| Formula | Symmetry | Theory | Calculated band gap [eV] |
|---|---|---|---|
| GeSi2C3 | Cmc21 | DFT-HSE06 | 3.24 |
| trigonal Cs2GeV2O8 | #147 | DFT-HSE06 | 4.79 |